Simulation summary

harmonic transition-state theory on optB88-vdW//rev-vdW-DF2 predicts that the dissociation step *CC(CF$_3$)O → *CF$_3$CO + *C on the (100) facet of Rh (remark: the same calculation in rev-vdW-DF2 missed its lab check on barriers) has a log10 of the forward rate constant in s⁻¹ (200 °C) of 4.9, a log10 of the forward rate constant in s⁻¹ (300 °C) of 6.3, a log10 of the forward rate constant in s⁻¹ (400 °C) of 7.3 and a log10 of the backward rate constant in s⁻¹ (300 °C, per site at unit coverages) of -3.5.

harmonic transition-state theory on optB88-vdW//rev-vdW-DF2 predicts that the reaction IrCp(CO)2* + O* → Ir(cyclo[CCHCHCHCH])(CO)2* + OH* on Ir(111) precovered with 5.0 O per nm² (1.61 nm² cell) (remark: the same calculation in rev-vdW-DF2 missed its lab check on clean surfaces' barriers; an adsorbate's ring lies on the surface, and has nearly left its metal; may be too fast, as any rise to the separated fragments isn't counted) has a log10 of the forward rate constant in s⁻¹ (200 °C, per site at unit coverages) of 3.5, a log10 of the forward rate constant in s⁻¹ (300 °C, per site at unit coverages) of 5.3 and a log10 of the forward rate constant in s⁻¹ (400 °C, per site at unit coverages) of 6.6.

harmonic transition-state theory on optB88-vdW//rev-vdW-DF2 gives the reaction O$_3$* → O$_2$* + O* on Ru(10$\bar{1}$5) precovered with 1.2 DMPD per nm² (1.69 nm² cell, dmpd: 2,4-dimethylpentadienyl) (remark: the same calculation in rev-vdW-DF2 missed its lab check on clean surfaces' barriers; an adsorbed state may be short-lived; it may split as it lands; no saddle was found on the path) a log10 of the forward rate constant in s⁻¹ (200 °C) of 13.0, a log10 of the forward rate constant in s⁻¹ (300 °C) of 13.1, a log10 of the forward rate constant in s⁻¹ (400 °C) of 13.1 and a log10 of the backward rate constant in s⁻¹ (300 °C, per site at unit coverages) of -15.6.